amorphous Si23.9Ca10.4Al3O62.7 was studied in DFT (r2SCAN) (remark: a learned potential made the glass), where its static dielectric constant equals 6.84.

amorphous SiCOH (atomic ratio Si:C:O:H = 10:36:10:44, density 2.088 g/cm³) was studied in DFT (r2SCAN) (remark: a learned potential made the glass), where its static dielectric constant equals 4.60.